First-principles data

Task: estimate the DFT-LDA result for tetragonal Bi1 K2 S6 Ta1 (No. 123).
Answer: E$_{form}$ -0.7 eV per atom

Task: estimate the DFT (PBEsol) result for a free-standing 2D crystal of Hf1 S2 Ta1 Te2 (+0.5% in-plane biaxial strain).
Answer: theoretical E$_g$ 0.0 eV

Q: What does HSE06@PBE give for rhombohedral zinc metastannate (ZnSnO$_3$) (No. 161) (+1% equibiaxial strain in (0001))?
A: The theoretical minimum direct band gap is 2.682 eV.
Measurements on unstrained ZnSnO3 (R3c) find a band gap of 3.4 eV.

Task: estimate the optB88-vdW result for cubic Hf3 N4 Ti1 (No. 221) (under biaxial strain of +3% in the (001) plane, other dimensions fixed).
Answer: theoretical E$_g$ 0.0 eV

Task: estimate the DFT (PBEsol) result for a free-standing 2D crystal of Bi1 Br4 Li1 (-0.5% in-plane biaxial strain).
Answer: strain energy 0.210 meV atom⁻¹ and mean in-plane 2D stress (positive = tensile) -0.131 N/m

Q: What does DFT (PBEsol) give for tetragonal Mg2 O6 Ti1 Zr1 (No. 99)?
A: The E$_{form}$ is -2.9 eV per atom.

Q: What does GFN1-xTB (tight binding) give for rock-salt VN (Fm-3m)?
A: The compression modulus is 158 GPa.
When VN (B1, Fm-3m) is measured, the bulk modulus is 268 GPa (film on MgO substrate, may not reflect bulk value).

Q: What does PBE+D3(BJ) give for V2SSeTe2 (P3m1) (same cell size and shape as Mo2SSeTe2)?
A: The density of states within about 0.2 eV of the Fermi energy is 0.685 states/eV per atom, the spin polarization around the Fermi energy is -39.23 % and the maximum atom-resolved spin moment is 0.863 Bohr magnetons.